DFT results

## Ga$_3$AlN$_4$ (No. 215), uniaxial [111] strain of -0.5%
GFN1-xTB (tight binding) results
strain-induced change in total energy: 0.166 meV/atom
uniaxial stress (tension positive): -0.838 GPa

## Si$_2$GeO$_6$ (No. 21)
PBEsol results
longest Si bond length in the first coordination shell: 1.621 Å

## wurtzite beryllium oxide, ε$_{biax}$ = +3.6% in the (0001) plane, all other strains zero
PBE results
lowest Γ-point phonon frequency excluding acoustic modes (imaginary reported as negative): 330.7 cm^-1
orientationally averaged electronic relative permittivity ε$_r$,∞: 3.118
lab value: unstrained BeO (P63mc): electronic permittivity 2.95 (square of refractive index)

## B$_3$Sb$_2$As (No. 44)
PBEsol+D3(BJ) results
directionally averaged hole effective mass (harmonic mean): 0.216 m₀

## GeSi$_9$ (No. 119)
GFN1-xTB (tight binding) results
mean atomic volume: 22.2 Å^3/atom

## Fe4CoMn (Pm)
LDA results
density of electronic states g(E) within roughly 0.2 eV on either side of the Fermi level: 1.283 states/eV per atom
degree of spin polarisation around E$_F$: 13.15 %
maximum local spin moment: 2.396 Bohr magnetons

## 3R-molybdenum disulfide (No. 160), biaxially strained by +1% in the (0001) plane
GW (G₀W₀@PBEsol) results
calculated bandgap energy: 1.10 eV

## Pb$_3$HfSn$_2$O$_9$ (No. 65)
PBE results
remark: doubtful: it includes the strain energy of another functional's geometry
ΔE$_f$: -1.80 eV/atom